Calculated properties

Q: What does r²SCAN give for an O atom (bonded to 2 In and 1 Ga; 3.82 Å from the defect) at interstitial H (charge -1; as a hydroxyl; nearest metals In at 2.6 Å, Ga at 2.6 Å, In at 2.6 Å, Ga at 2.9 Å and Ga at 3.3 Å) in a-In–Ga–Zn–O with cation ratio In:Ga:Zn = 1:2:1 (remark: not checked against measurements; a learned potential made the glass; metals trap two of the electrons, and in HSE06 such forms are almost never as stable as charge +1; includes a lasting rearrangement of the glass; without the cell's charged background, about 0.2 eV higher per unit of positive charge; with the core hole its sign may differ)?
A: The initial-state O 1s core-level binding energy shift relative to the O average in the defect-free film is 0.25 eV and the defect-induced initial-state shift in the O 1s binding energy of the same atom is -0.15 eV.

Task: estimate the r²SCAN result for oxygen at the germanium position (OGe) in zinc blende Ge₀.₅Si₀.₅.
Answer: number of unpaired electrons per defect of charge 0 0.0, number of unpaired electrons per defect of charge -1 1 and local magnetic moment on the O atom in charge state -1, within its PAW sphere 0.01 μ_B

Q: What does LC-ωPBE-D3(BJ)/SMD//B3LYP-D4 give for the aqueous cleavage of the Si-O bond of Si(OH)2F-OSiH3 (a cluster model of SiO2) by H3PO4 with H3O⁺ (3 further explicit waters, etchant at 1 mol/L, its parts already together, associative path) (remark: this method missed its lab check; in ωB97M-V/SMD it lies below a neighboring minimum, so is no barrier from that side)?
A: The Gibbs free energy of TS2 (2 H transfers) relative to the separated reactants at 25 °C is 51.1 kJ/mol and the ΔG(separated reactants → Si-O cleavage TS3) at 25 °C is 59.4 kJ/mol.

Q: What does LAK give for O interstitial in a TiN(001)/amorphous HfO₂/TiN(001) stack with 5.2 additional O per nm² (9.4 Å from the electrode's outermost atomic layer at interface 2, in the amorphous HfO₂, 8.6×10¹³ cm⁻²) (remark: one site in one model; includes a wider rearrangement of the stack; a lone defect's would differ; only one void was searched; not checked against measurements)?
A: The formation energy with EF at the electrode Fermi level, relative to O₂ molecules is -0.91 eV.